| crystal | space group | case | method | remark | Fermi contact term of the ¹¹⁹Sn hyperfine interaction [MHz] | anisotropic part (A∥ − a)/2 of the ¹¹⁹Sn hyperfine interaction [MHz] |
|---|---|---|---|---|---|---|
| rutile SnO2 | P42/mnm | Ga on Sn's site next to interstitial H, charge +1, spin 1/2, about C1 symmetry, nucleus: Sn with 6 O at 2.03 to 2.22 Å, 4.9 Å from the atom with the most spin | HSE06 | the isotropic part lacks core polarization | 12.8 | -0.65 |